Q: What does r²SCAN+rVV10 give for diffusion of the Co vacancy along the coincidence interface of B20 CoSi(001) with two sheets of graphene (cell matching 4:15, misorientation 15°, strain on graphene 0.8%/-3%) (remark: the same calculation in r2SCAN missed its lab check; an idealized interface; the host has moments that may be an artifact; not relaxed in its magnetic state; the saddle's electronic state is unsure; the interface was relaxed in a higher electronic state)?
A: The migration barrier along the easiest direction, referenced to bulk is -1.09 eV and the migration barrier in the easiest direction minus the bulk's, plus the segregation energy is -1.45 eV.

Q: What does DFT-r2SCAN give for diffusion of the Si self-interstitial along the coincidence interface of B20 CoSi(001) with Ru(0001) (5:15 interface supercell, azimuthal rotation 11.6°, misfit strain of 2.5% and -1.4% taken up by Ru) (remark: this method missed its lab check; an idealized interface; the host has moments that may be an artifact; not relaxed in its magnetic state; the defect's lowest form includes an antisite, and might come apart; the interface was relaxed in a higher electronic state)?
A: The migration barrier along the easiest direction, referenced to bulk is 1.31 eV and the migration barrier in the easiest direction minus the bulk's, plus the segregation energy is -3.69 eV.

Task: estimate the DFT-r2SCAN result for diffusion of the Al vacancy along the Σ7 (321)[-111] symmetric tilt grain boundary in CsCl-type RuAl (remark: not checked against measurements; not relaxed in its magnetic state).
Answer: migration barrier along the easiest direction, referenced to bulk 0.02 eV and migration barrier in the easiest direction minus the bulk's, plus the segregation energy -1.49 eV

Q: What does DD-PBE0 give for diffusion of the Al interstitial or interstitialcy along the Σ13 (510)[001] symmetric tilt grain boundary in diamond-cubic Si (charge state +1) (remark: not checked against measurements; no finite-size charge correction; not relaxed in its magnetic state)?
A: The migration barrier along the easiest direction, referenced to bulk is 0.17 eV.

Q: What does DFT-PBEsol give for diffusion of the Al self-interstitial along the coincidence interface of Al-terminated θ-CuAl2(001) with O-terminated α-quartz SiO2(0001) (3:5 lattice match, 15° rotation, strains of 3.5% and -0.4% in SiO₂) (remark: the same calculation in r2SCAN missed its lab check; an idealized interface; may depend on the cell's width; the defect's lowest form includes an antisite, and might come apart)?
A: The migration barrier along the easiest direction, referenced to bulk is 0.13 eV and the migration barrier in the easiest direction minus the bulk's, plus the segregation energy is -1.19 eV.